First-principles data

When P$_\text{Si}$–Hf$_\text{Si}$ in quartz (SiO$_{2}$) in P3$_{2}$21, #154 (charge 0, spin 1/2, about C1 symmetry, nucleus: O with 1 P at 1.58 Å and 1 Hf at 1.98 Å, 1.58 Å from the atom with the most spin) is calculated with HSE06 (remark: this charge is never the stable one), the ¹⁷O principal hyperfine coupling constant (smallest in magnitude) is -7.96 MHz, the ¹⁷O HFC principal value A$_{ii}$ (second largest in magnitude) is -8.27 MHz, the ¹⁷O A-tensor eigenvalue of largest magnitude is -18.0 MHz and the core contribution to the ¹⁷O Fermi contact term is 1.93 MHz.

When Ga on Al's site next to Y on Al's site in alpha-Al2O3 in R-3c (charge +1, spin 1/2, about C1 symmetry) is calculated with DD-PBE0 on HSE06 geometries, the total spin population on the Al atoms is -0.02 electrons, the total spin population on the Ga atoms is 0.00 electrons, the total spin population on the O atoms is 1.02 electrons and the total spin population on the Y atoms is 0.00 electrons.

When the reaction CH3CH2I* → CH2CH2I* + H* on Mo(110) precovered with 2.3 (Cp) per nm² (1.75 nm² cell) is calculated with harmonic transition-state theory on optB88-vdW//rev-vdW-DF2 (remark: the same calculation in rev-vdW-DF2 missed its lab check on clean surfaces' barriers; the saddle is mainly another motion than the bond's breaking; further bonds break past the saddle), the base-10 logarithm of the forward reaction rate constant in s⁻¹ at 200 °C is 12.1, the base-10 logarithm of the forward reaction rate constant in s⁻¹ at 300 °C is 12.1 and the base-10 logarithm of the forward reaction rate constant in s⁻¹ at 400 °C is 12.1.

We ran LAK on r²SCAN geometries on GaAlAs2 (P-4m2) with Si on 3.12% of the As sites (6.8×10²⁰ cm⁻³) (ordered alloy, periodic array of neutral dopants, at the undoped r2SCAN lattice, no spin-orbit coupling) (remark: not checked against measurements) and found that its energy separation of the Γ valley from the lowest conduction band minimum in the undoped crystal is 0.143 eV, its dopant-induced change in the offset of the zone-center conduction valley from the band edge is 0.010 eV, its energy of the conduction-band valley on the Γ→M line at 0.94 of its length relative to the CB minimum, undoped host is 0.248 eV and its doping-induced change in the separation from the CB minimum of the conduction valley at 0.94 along Γ→M is -0.012 eV.